We ran PET-OMAD-S (machine-learned potential) on hexagonal ordered Hg<sub>0.5</sub>Zn<sub>0.5</sub>Se (P6<sub>3</sub>mc) (remark: without LO-TO splitting) and found that its ω<sub>max</sub>(Γ) is 226 cm-1.

We ran DFT (r2SCAN) on Si4C3Ge (Pmm2) (-1% biaxial strain in the (001) plane) (remark: without LO-TO splitting) and found that its ω<sub>max</sub>(Γ) is 806 cm-1.

When InAl5As4Sb2 (P3m1) is calculated with DFT-PBEsol (remark: without LO-TO splitting), the ω<sub>max</sub>(Γ) is 350 cm-1.

When wolframite-type scandium orthoniobate (P2/c) is calculated with DFT (r2SCAN) (remark: without LO-TO splitting), the ω<sub>max</sub>(Γ) is 821 cm-1.

We ran PET-MAD-S 1.6 (machine-learned potential) on trigonal InY<sub>2</sub>Zn<sub>6</sub> (P-3m1) (remark: without LO-TO splitting) and found that its ω<sub>max</sub>(Γ) is 202 cm-1.

We ran PET-OMat-S (machine-learned potential) on rhombohedral Br<sub>2</sub>HK (R-3m) (uniaxial [1-100] strain of -2.4%) (remark: without LO-TO splitting) and found that its ω<sub>max</sub>(Γ) is 890 cm-1.

We ran r2SCAN+rVV10 on trigonal S<sub>2</sub>Se<sub>4</sub>Sn<sub>2</sub>V (P3m1) (in the unit cell of TaSn<sub>2</sub>S<sub>2</sub>Se<sub>4</sub>) (remark: without LO-TO splitting) and found that its ω<sub>max</sub>(Γ) is 337 cm-1.

When rhombohedral ordered HgSe<sub>0.5</sub>Te<sub>0.5</sub> (R3m) is calculated with PET-OMat-S (machine-learned potential) (remark: without LO-TO splitting), the ω<sub>max</sub>(Γ) is 156 cm-1.

When PdGe (P213) (at 5 GPa) is calculated with hybrid DFT (HSE06) (remark: without LO-TO splitting), the ω<sub>max</sub>(Γ) is 191 cm-1.

We ran PET-MAD-S 1.6 (machine-learned potential) on La3SbBiAs (C2/c) (remark: without LO-TO splitting) and found that its ω<sub>max</sub>(Γ) is 138 cm-1.

We ran PET-OMat-S (machine-learned potential) on rhombohedral NiSbSn (R-3m) (remark: without LO-TO splitting) and found that its ω<sub>max</sub>(Γ) is 144 cm-1.

When trigonal BrCaO<sub>6</sub>Tl (P312) is calculated with DFT-PBEsol (remark: without LO-TO splitting), the ω<sub>max</sub>(Γ) is 628 cm-1.

When In2SnBi2 (C2/m) (+0.5% biaxial strain in the (100) plane) is calculated with PET-MAD-S 1.6 (machine-learned potential) (remark: doubtful: it relaxed to a cell whose proportions differ from the given one's by over 8%; without LO-TO splitting), the ω<sub>max</sub>(Γ) is 140 cm-1.

When ZnSc2O (R3m) is calculated with DFT-PBEsol (remark: without LO-TO splitting), the ω<sub>max</sub>(Γ) is 437 cm-1.

We ran DFT-PBEsol on cubic LuMg<sub>3</sub> (Fm-3m) (remark: without LO-TO splitting) and found that its ω<sub>max</sub>(Γ) is 241 cm-1.

When monoclinic AsBa<sub>2</sub>Ga<sub>2</sub>P<sub>3</sub>Sr (Cm) is calculated with SevenNet-0 (machine-learned potential) (remark: without LO-TO splitting), the ω<sub>max</sub>(Γ) is 264 cm-1.